First-principles data

- C at the asymmetric 86° grain boundary (8 -9 1 5)/(4 -3 -1 -15) in hcp Ru, lowest arrangement found, 1.93 solute atoms per nm²: LAK + Landauer transport (remark: the same calculation in r2SCAN missed its lab check on pure metals' clean boundaries) solute contribution to the specific grain boundary resistance 0.012 fΩ m², area-specific resistance 0.834 fΩ m², ⟨R⟩ for electrons impinging from the (8 -9 1 5) grain 54.9 %, ⟨R⟩ for electrons impinging from the (4 -3 -1 -15) grain 60.8 %, G/A (Landauer) 0.6934 ×10¹⁵ S/m²
- F at the Σ9 symmetric tilt GB in bcc Mo with boundary plane (221) and tilt axis [1-10], at interstitial sites, 1.12 atoms nm⁻² of solute: PBEsol + Landauer transport (remark: the same calculation in r2SCAN missed its lab check on pure metals' clean boundaries; may not be converged) solute contribution to the specific grain boundary resistance 0.001 fΩ m², area-specific resistance 0.847 fΩ m², average reflection probability R 51.2 %, G/A (Landauer) 0.6041 ×10¹⁵ S/m²
- H interstitial at a (101) twin boundary in C54-phase TiSi2, 2.49 solute atoms per square nanometre, a-axis shortest, c-axis longest: PBEsol + Landauer transport (remark: the same calculation in r2SCAN missed its lab check on pure metals' clean boundaries; the solute hardly binds there; the solute's site lies off the boundary plane; may not be converged) solute contribution to the specific grain boundary resistance 0.219 fΩ m², area-specific resistance 1.19 fΩ m², average reflection probability R 43.3 %, G/A (Landauer) 0.3646 ×10¹⁵ S/m²
- NiAl (CsCl prototype) with Al replaced by Ni at the Σ5 [001](310) STGB, 1.29 solute atoms/nm²: PBEsol + Landauer transport (remark: the same calculation in r2SCAN missed its lab check on pure metals' clean boundaries; may not be converged) solute contribution to the specific grain boundary resistance -0.010 fΩ m², area-specific resistance 0.546 fΩ m², average reflection probability R 35.5 %, G/A (Landauer) 0.6496 ×10¹⁵ S/m²